Calculated properties

With HISS, we obtain for orthorhombic Mo₄RuNb (space group No. 65) a calculated band gap Eg of 0.00 eV. With DFT-PBEsol, we obtain for Fe9Zn2Cd (space group Cmmm) (remark: doubtful) a Poisson's ratio (Hill) of 0.272, a vL (polycrystal) of 5.909 km/s, a shear sound speed (polycrystalline) of 3.309 km/s and a Debye temperature from elastic constants of 485.9 K. With PBEsol+DMFT, we obtain for CoAuBi3 (space group P21/m) (-1% biaxial strain in the (001) plane) a largest paramagnetic-state d-shell local moment at long times of 0.243 μB, a largest equal-time local magnetic moment of any d shell of 1.404 μB and a QP mass enhancement of 1.294. With LC-ωPBE+SOC, we obtain for LaInSeS (space group Pm) (on the lattice of LaAlSeS) a calculated band gap Eg of 4.43 eV.